formula, space group, method, result
OPdTi3, I4/mcm, DFT (r2SCAN), Ti 3d partial density of states at the Fermi level per eV per Ti atom 0.93; Pd 4d partial density of states at the Fermi level per eV per Pd atom 0.28; O 2p partial density of states at the Fermi level per eV per O atom 0.033
YPt7Sn2Ge2, I4/mmm, DFT (r2SCAN), Y 4d partial density of states at the Fermi level per eV per Y atom 0.37; Pt 5d partial density of states at the Fermi level per eV per Pt atom 0.18; Sn 5s partial density of states at the Fermi level per eV per Sn atom 0.083; Sn 5p partial density of states at the Fermi level per eV per Sn atom 0.34; Ge 4s partial density of states at the Fermi level per eV per Ge atom 0.049; Ge 4p partial density of states at the Fermi level per eV per Ge atom 0.26
Ge2Pt2Th, P4/nmm, DFT (r2SCAN), Th 6d partial density of states at the Fermi level per eV per Th atom 0.35; Th 5f partial density of states at the Fermi level per eV per Th atom 0.22; Pt 5d partial density of states at the Fermi level per eV per Pt atom 0.23; Ge 4s partial density of states at the Fermi level per eV per Ge atom 0.056; Ge 4p partial density of states at the Fermi level per eV per Ge atom 0.22
Ag4Ge4Y3, Immm, DFT (r2SCAN), Y 4d partial density of states at the Fermi level per eV per Y atom 0.38; Ag 4d partial density of states at the Fermi level per eV per Ag atom 0.054; Ge 4s partial density of states at the Fermi level per eV per Ge atom 0.015; Ge 4p partial density of states at the Fermi level per eV per Ge atom 0.19
La3FeC4, C2/m, DFT (r2SCAN), La 5d partial density of states at the Fermi level per eV per La atom 0.42; La 4f partial density of states at the Fermi level per eV per La atom 0.068; Fe 3d partial density of states at the Fermi level per eV per Fe atom 0.40; C 2p partial density of states at the Fermi level per eV per C atom 0.11
AlV8W3, R3m, DFT (r2SCAN), V 3d partial density of states at the Fermi level per eV per V atom 0.97; W 5d partial density of states at the Fermi level per eV per W atom 0.62; Al 3p partial density of states at the Fermi level per eV per Al atom 0.099
Sc7Y, Immm, DFT (r2SCAN), Y 4d partial density of states at the Fermi level per eV per Y atom 0.92; Sc 3d partial density of states at the Fermi level per eV per Sc atom 0.74
Au4InPd, C2/m, DFT (r2SCAN), Pd 4d partial density of states at the Fermi level per eV per Pd atom 0.29; Au 5d partial density of states at the Fermi level per eV per Au atom 0.091; In 5s partial density of states at the Fermi level per eV per In atom 0.13; In 5p partial density of states at the Fermi level per eV per In atom 0.41
Ag4Ga2In, P1, DFT (r2SCAN), Ag 4d partial density of states at the Fermi level per eV per Ag atom 0.049; In 5s partial density of states at the Fermi level per eV per In atom 0.099; In 5p partial density of states at the Fermi level per eV per In atom 0.37; Ga 4s partial density of states at the Fermi level per eV per Ga atom 0.096; Ga 4p partial density of states at the Fermi level per eV per Ga atom 0.34
AuIn3Sr4, P4/mmm, DFT (r2SCAN), Sr 4d partial density of states at the Fermi level per eV per Sr atom 0.45; Au 5d partial density of states at the Fermi level per eV per Au atom 0.042; In 5s partial density of states at the Fermi level per eV per In atom 0.043; In 5p partial density of states at the Fermi level per eV per In atom 0.61
AgLa2Se5Sn, Cmc2_1, r2SCAN+rVV10, Ag 4d partial density of states at the Fermi level per eV per Ag atom 0.13; La 5d partial density of states at the Fermi level per eV per La atom 0.14; La 4f partial density of states at the Fermi level per eV per La atom 0.069; Sn 5s partial density of states at the Fermi level per eV per Sn atom 0.62; Sn 5p partial density of states at the Fermi level per eV per Sn atom 0.064; Se 4p partial density of states at the Fermi level per eV per Se atom 0.33
Nb6S8Zn, P-3, DFT (r2SCAN), Zn 3d partial density of states at the Fermi level per eV per Zn atom 0.001; Nb 4d partial density of states at the Fermi level per eV per Nb atom 0.58; S 3p partial density of states at the Fermi level per eV per S atom 0.12
RhO, P42/mmc, DFT (r2SCAN), Rh 4d partial density of states at the Fermi level per eV per Rh atom 0.92; O 2p partial density of states at the Fermi level per eV per O atom 0.21
FePtZr4, P4/mcc, DFT (r2SCAN), Zr 4d partial density of states at the Fermi level per eV per Zr atom 1.30; Fe 3d partial density of states at the Fermi level per eV per Fe atom 0.91; Pt 5d partial density of states at the Fermi level per eV per Pt atom 0.25
HfZrAs2Te2, Imm2, DFT (r2SCAN), Hf 5d partial density of states at the Fermi level per eV per Hf atom 0.13; Zr 4d partial density of states at the Fermi level per eV per Zr atom 0.15; As 4s partial density of states at the Fermi level per eV per As atom 0.001; As 4p partial density of states at the Fermi level per eV per As atom 0.096; Te 5s partial density of states at the Fermi level per eV per Te atom 0.002; Te 5p partial density of states at the Fermi level per eV per Te atom 0.12
Ir2TiZr, Cmcm, DFT (r2SCAN), Zr 4d partial density of states at the Fermi level per eV per Zr atom 0.27; Ti 3d partial density of states at the Fermi level per eV per Ti atom 0.42; Ir 5d partial density of states at the Fermi level per eV per Ir atom 0.29
NiVZn2, P4mm, DFT (r2SCAN), V 3d partial density of states at the Fermi level per eV per V atom 0.90; Ni 3d partial density of states at the Fermi level per eV per Ni atom 0.33; Zn 3d partial density of states at the Fermi level per eV per Zn atom 0.007
Ca3Ru, Cmcm, r2SCAN+rVV10, Ca 3d partial density of states at the Fermi level per eV per Ca atom 0.34; Ru 4d partial density of states at the Fermi level per eV per Ru atom 0.51
Sr2Au3GaAl4, P-4m2, DFT (r2SCAN), Sr 4d partial density of states at the Fermi level per eV per Sr atom 0.54; Au 5d partial density of states at the Fermi level per eV per Au atom 0.090; Ga 4s partial density of states at the Fermi level per eV per Ga atom 0.062; Ga 4p partial density of states at the Fermi level per eV per Ga atom 0.29; Al 3p partial density of states at the Fermi level per eV per Al atom 0.48
HfMoCr, Imma, DFT (r2SCAN), Hf 5d partial density of states at the Fermi level per eV per Hf atom 0.50; Mo 4d partial density of states at the Fermi level per eV per Mo atom 0.38; Cr 3d partial density of states at the Fermi level per eV per Cr atom 0.60
Sr2AuIn, P21/m, DFT (r2SCAN), Sr 4d partial density of states at the Fermi level per eV per Sr atom 0.51; Au 5d partial density of states at the Fermi level per eV per Au atom 0.061; In 5s partial density of states at the Fermi level per eV per In atom 0.030; In 5p partial density of states at the Fermi level per eV per In atom 1.18
AlAu2Hf, P6_3/mmc, DFT (r2SCAN), Au 5d partial density of states at the Fermi level per eV per Au atom 0.13; Hf 5d partial density of states at the Fermi level per eV per Hf atom 0.92; Al 3p partial density of states at the Fermi level per eV per Al atom 0.41
RuSc3, Cmcm, DFT (r2SCAN), Sc 3d partial density of states at the Fermi level per eV per Sc atom 0.82; Ru 4d partial density of states at the Fermi level per eV per Ru atom 0.30
UFe4Al8, I4/mmm, DFT (r2SCAN), U 6d partial density of states at the Fermi level per eV per U atom 0.36; U 5f partial density of states at the Fermi level per eV per U atom 1.23; Fe 3d partial density of states at the Fermi level per eV per Fe atom 0.72; Al 3p partial density of states at the Fermi level per eV per Al atom 0.22
MgAg3Ga3, R-3, DFT (r2SCAN), Ag 4d partial density of states at the Fermi level per eV per Ag atom 0.046; Ga 4s partial density of states at the Fermi level per eV per Ga atom 0.047; Ga 4p partial density of states at the Fermi level per eV per Ga atom 0.33
Co2PdZr5, I4/mcm, DFT (r2SCAN), Zr 4d partial density of states at the Fermi level per eV per Zr atom 0.79; Co 3d partial density of states at the Fermi level per eV per Co atom 0.57; Pd 4d partial density of states at the Fermi level per eV per Pd atom 0.16
AuY2Zn, P4/mmm, DFT (r2SCAN), Y 4d partial density of states at the Fermi level per eV per Y atom 0.77; Au 5d partial density of states at the Fermi level per eV per Au atom 0.065; Zn 3d partial density of states at the Fermi level per eV per Zn atom 0.013
NaO25P2W7, P1, r2SCAN+U, W 5d partial density of states at the Fermi level per eV per W atom 0.31; P 3p partial density of states at the Fermi level per eV per P atom 0.004; O 2p partial density of states at the Fermi level per eV per O atom 0.016
BPt3Y, P2_1/m, DFT (r2SCAN), Y 4d partial density of states at the Fermi level per eV per Y atom 0.29; Pt 5d partial density of states at the Fermi level per eV per Pt atom 0.13; B 2p partial density of states at the Fermi level per eV per B atom 0.19
Sc6MgZr3, P21/m, DFT (r2SCAN), Sc 3d partial density of states at the Fermi level per eV per Sc atom 0.92; Zr 4d partial density of states at the Fermi level per eV per Zr atom 0.93
La3PdRh, P2_1/c, DFT (r2SCAN), La 5d partial density of states at the Fermi level per eV per La atom 0.99; La 4f partial density of states at the Fermi level per eV per La atom 0.083; Rh 4d partial density of states at the Fermi level per eV per Rh atom 0.21; Pd 4d partial density of states at the Fermi level per eV per Pd atom 0.099
C5Zr6, P3_112, DFT (r2SCAN), Zr 4d partial density of states at the Fermi level per eV per Zr atom 0.35; C 2p partial density of states at the Fermi level per eV per C atom 0.097